First-principles data

Ta$_{7}$CaO$_{9}$ (P4/mmm, #123) was studied in r2SCAN, where its density equals 11.34 g/cm³, its mean distance to the nearest neighbour equals 2.117 Å, its lattice constant a equals 4.174 Å, its lattice constant c equals 12.20 Å and its mean distance from the Ca site to its 12 nearest neighbours equals 2.838 Å.
HgCd$_{2}$S$_{3}$ (I4/mmm, #139) was studied in r2SCAN, where its density equals 6.989 g/cm³, its mean distance to the nearest neighbour equals 2.730 Å, its lattice constant a equals 3.862 Å, its lattice constant c equals 16.62 Å and its mean distance from the S site to its 6 nearest neighbours equals 2.744 Å.
Mg$_{2}$Cd$_{3}$Se$_{3}$TeS (Cm, #8) was studied in HSE06, where its density equals 4.600 g/cm³, its mean distance to the nearest neighbour equals 2.591 Å, its lattice constant a equals 22.44 Å, its lattice constant b equals 4.314 Å, its lattice constant c equals 6.058 Å and its β of the conventional cell equals 105.6 °.
Within PBEsol, Ga$_{3}$Pt$_{12}$Ir (P4/mmm, #123) is found to have a density of 19.24 g/cm³, a mean distance to the nearest neighbour of 2.740 Å, a lattice constant a of 3.902 Å, a lattice constant c of 15.54 Å and a mean distance from the Pt site to its 12 nearest neighbours of 2.756 Å.